SrS3O9 (No. 4) by r2SCAN meta-GGA -> me* at 8° from the ab-plane normal 19 m₀, me* (8° from [100]) 22 m₀, electron effective mass along b 48 m₀
Li3Ce3USe8 (No. 166) by r2SCAN+rVV10 -> ΔHf -1.8 eV atom⁻¹
TiFe4Ni15 (No. 123) by r2SCAN meta-GGA -> average Ti Bader charge 1.45 e, average Fe Bader charge 0.53 e, average Ni Bader charge -0.24 e
CeThO4 (P4/mmm) by r2SCAN meta-GGA -> atomic volume 14 Å³ per atom